DFT results

trigonal SrMg2Sb2(0001)/hexagonal SrP(10-10) stack by r²SCAN+rVV10 → work of separation 1.06 J/m², shortest distance across 2.52 Å, interface dipole 0.478 eV
tetragonal Ba2ZrS4(001)/cubic Si(110) stack, fit 2 by r²SCAN+rVV10 → work of separation 0.881 J/m², shortest distance across 2.18 Å, interface dipole -2.04 eV
hexagonal LiPd(10-11)/orthorhombic Si2N2O(100) stack by r²SCAN+rVV10 → shortest distance across 1.73 Å
hexagonal WS2(0001)/hexagonal Na3Sb(0001) stack by r²SCAN+rVV10 with HSE06 band edges → valence offset (film less substrate) -0.925 eV, conduction offset (film less substrate) -0.309 eV
Fm-3m Cu(111) on I4/mmm Ba2PbO4(001) by r²SCAN+rVV10 with HSE06 band edges (remark: this method failed a lab check: a barrier's change between two metals on one substrate) → electron barrier -0.0802 eV, hole barrier 2.49 eV
orthorhombic SrTa2O6(100)/cubic GaP(110) stack by r²SCAN+rVV10 with HSE06 band edges → valence offset (film less substrate) -4.29 eV, conduction offset (film less substrate) -1.70 eV
monoclinic ZrSe3(101)/tetragonal ZnIn2Se4(100) stack by r²SCAN+rVV10 → work of separation 0.435 J/m², shortest distance across 2.69 Å, interface dipole -0.516 eV
tetragonal SnO(001) with a TiSi2(111) [Fddd] overlayer by r²SCAN+rVV10 with HSE06 band edges (remark: this method failed a lab check: a barrier's change between two metals on one substrate) → electron barrier -0.163 eV, hole barrier 0.406 eV